{"formula": "ordered InP₀.₅As₀.₅", "sg": "P2₁/m", "xc": "GGA-PBEsol", "bulk modulus [GPa]": 55}
{"formula": "ZrVPb", "sg": "I4/mmm", "xc": "GGA-PBEsol", "bulk modulus [GPa]": 125}
{"formula": "NiPd₃Si₈", "sg": "Pm3̄m", "xc": "GGA-PBEsol", "bulk modulus [GPa]": 146}
{"formula": "V₅Ni", "sg": "Cmmm", "xc": "SevenNet-l3i5 (machine-learned potential)", "bulk modulus [GPa]": 189}
{"formula": "ordered Sc₂In₀.₅Al₀.₅", "sg": "P6̄m2", "xc": "PET-MAD-S 1.6 (machine-learned potential)", "bulk modulus [GPa]": 66}
{"formula": "LaInGaAl₂", "sg": "Cmcm", "xc": "GGA-PBEsol", "bulk modulus [GPa]": 71}
{"formula": "KIrSe₂", "sg": "R3m", "xc": "GGA-PBEsol", "bulk modulus [GPa]": 62}
{"formula": "Pd4CuIn3", "sg": "P4/mmm", "xc": "PET-MAD-S 1.6 (machine-learned potential)", "bulk modulus [GPa]": 122}
{"formula": "CsKCa₂P₂", "sg": "P4mm", "xc": "PET-OMAD-S+D3(BJ) (machine-learned potential)", "bulk modulus [GPa]": 27}
{"formula": "In7As2Sb5", "sg": "R3m", "xc": "PET-OMAD-S+D3(BJ) (machine-learned potential)", "bulk modulus [GPa]": 48}
{"formula": "LuCuO₂", "sg": "P6₃/mmc", "xc": "PET-OMat-S+D3(BJ) (machine-learned potential)", "bulk modulus [GPa]": 134}
{"formula": "Ti₄AlC₂Se", "sg": "P6̄m2", "xc": "SevenNet-l3i5 (machine-learned potential)", "bulk modulus [GPa]": 136}
{"formula": "GaAlTe₃", "sg": "Cmc2₁", "xc": "rVV10", "bulk modulus [GPa]": 31}
{"formula": "ordered Ca₀.₂₅Sr₀.₇₅S", "sg": "P4/mmm", "xc": "GGA-PBEsol", "bulk modulus [GPa]": 55}
{"formula": "YLuF₂Cl₄", "sg": "C2", "xc": "GGA-PBEsol", "bulk modulus [GPa]": 65}
{"formula": "Li2HfI6", "sg": "P-31m", "xc": "rVV10", "bulk modulus [GPa]": 17}
{"formula": "Ta₃Zr₂CN₄", "sg": "P3m1", "xc": "SevenNet-l3i5 (machine-learned potential)", "bulk modulus [GPa]": 308}
{"formula": "ordered Zr₀.₅Ti₁.₅N", "sg": "Imma", "xc": "MACE-MPA-0 (machine-learned potential)", "bulk modulus [GPa]": 189}
{"formula": "B₄PAs₂Sb", "sg": "Pmm2", "xc": "r²SCAN", "bulk modulus [GPa]": 136}
{"formula": "LaRh₂P₂", "sg": "I4/mmm", "xc": "PET-OMat-S (machine-learned potential)", "bulk modulus [GPa]": 98}
{"formula": "InAl₂PAs₂", "sg": "I4̄m2", "xc": "PET-MAD-S 1.6 (machine-learned potential)", "bulk modulus [GPa]": 67}
{"formula": "Mo3PtS7Te", "sg": "P3m1", "xc": "HSE06+D3(BJ)", "bulk modulus [GPa]": 65}
{"formula": "HfTe2", "sg": "P-3m1", "xc": "GGA-PBEsol", "bulk modulus [GPa]": 28}
{"formula": "NbTaCN", "sg": "P31m", "xc": "PET-OMat-S (machine-learned potential)", "bulk modulus [GPa]": 275}
{"formula": "AlHF₂", "sg": "C2/c", "xc": "r²SCAN", "bulk modulus [GPa]": 42}
{"formula": "Pb₂AlTaO₆", "sg": "R3̄", "xc": "GGA-PBEsol", "bulk modulus [GPa]": 188}
{"formula": "VCr₂", "sg": "I4/mmm", "xc": "r²SCAN", "bulk modulus [GPa]": 255}
{"formula": "RbCsMgBr₄", "sg": "I4mm", "xc": "GGA-PBEsol", "bulk modulus [GPa]": 17}
{"formula": "In₄Se₃S₂", "sg": "C2/m", "xc": "GGA-PBEsol", "bulk modulus [GPa]": 47}
{"formula": "CdGaSbSe", "sg": "R3m", "xc": "PET-OMAD-S (machine-learned potential)", "bulk modulus [GPa]": 48}
{"formula": "ZnAlSbTe", "sg": "R3m", "xc": "PET-OMat-S (machine-learned potential)", "bulk modulus [GPa]": 46}
{"formula": "Pt₂CuAl", "sg": "P4/mmm", "xc": "PET-OMAD-S (machine-learned potential)", "bulk modulus [GPa]": 199}